Compound  Case  Functional  Remark  Molecular E_ads, negative for exothermic adsorption [eV]
amorphous SiO2 with 4.1 OH/nm²  RuO4 adsorbed on a full inhibitor layer of CF3COOH (bound by CF3COOH + OH* → C2O2F3* + H2O; 3.4 per nm²), 1.45 nm² supercell  HSE06-D3(BJ)//r2SCAN+rVV10  not checked against measurements; one patch of a glass that a learned potential made; the slab has a lower form  -0.39